HSEsol run on CaTi(BO3)2 (R-3) finished: calculated least direct gap = 5.04 eV, density = 3.35 g/cm³, energy above competing phases = 27 meV/atom
r2SCAN run on rhombohedral double perovskite lanthanum nickel manganite(0001) surface finished: surface energy = 1.50 J/m2
HSE06 run on CuO8W2Y (P2/c) finished: calculated band gap = 2.10 eV
PBE0, of the electrons alone, at long wavelengths run on ordered CaZr0.5Ti0.5SiO5 (P-1) finished: birefringence = 0.127, refractive index = 1.867
r2SCAN run on MoTi3V (P2_1/m) finished: magnetic moment = 0.00 μB/atom
r²SCAN+rVV10 run on orthorhombic silver selenide finished: shear modulus = 15 GPa, Young's modulus = 42 GPa
r²SCAN+rVV10 run on cadmium selenite (Pnma) finished: bulk modulus = 90 GPa
r2SCAN run on Ti3C2 MXene (P63/mmc) finished: magnetic moment = 0.00 μB/atom
r2SCAN run on langasite-type Al3Ca3NbO14Si2(10-10) surface finished: surface energy = 1.11 J/m2
r2SCAN run on Hf3SnO8 (P-1), (3-10) surface finished: surface energy = 1.43 J/m2
r²SCAN+rVV10 run on kesterite Ag2ZnGeS4 (I-4) finished: shear modulus = 16 GPa, Young's modulus = 45 GPa
r²SCAN+rVV10 run on Sb2Te2S (R-3m), (0001) surface finished: surface energy = 0.16 J/m2
r2SCAN run on AgCu2PS4 (I-4) finished: magnetic moment = 0.00 μB/atom
r²SCAN+DMFT at 600 K with a fixed double counting, paramagnetic, with an assumed rate for phonons run on Fe3Ga2 (R-3m) finished: paramagnet's resistivity at 600 K by DMFT = 158 μΩ cm
r2SCAN run on Ge2OSc2Sr2 (I4/mmm) finished: free path beyond which half of the heat is carried at 300 K by the Boltzmann equation in r2SCAN = 35.9 nm, share of the heat-carrying phonons' scattering that is by four-phonon collisions at 300 K by the Boltzmann equation in r2SCAN = 7.6 %
r2SCAN run on ThB2C (P6/mmm), no spin finished: formation energy = -0.53 eV/atom
r²SCAN+rVV10 run on cesium tellurate(210) surface (Pnma) finished: surface energy = 0.35 J/m2
r2SCAN run on HoMg5Sc4(105) surface (P4/mmm) finished: surface energy = 1.03 J/m2
r²SCAN+rVV10 run on cesium metavanadate (Pbcm) finished: shear modulus = 16 GPa, Young's modulus = 40 GPa
r²SCAN+DMFT at 600 K with a fixed double counting, paramagnetic, with an assumed rate for phonons run on B27 iron monoboride, double counting: fixed, bands: r2scan, kelvin: 600 finished: paramagnet's Seebeck coefficient at 600 K by DMFT = 23 μV/K
Boltzmann equation in r²SCAN+rVV10 run on NaPH2 (C2/c) finished: mean width of the phonons, as a share of their frequency, at 300 K by the Boltzmann equation in r2SCAN = 44.10 %
r2SCAN run on In5Ir (I4/mcm) finished: volume = 22.6 Å³/atom
vdW-DF-cx run on CuRh5 (P-3m1) finished: formation energy = 0.03 eV/atom
HSE06+D3 run on Ag2SSnTe3Zn (Cm) finished: calculated least direct gap = 0.58 eV, density = 5.99 g/cm³, energy above competing phases = 120 meV/atom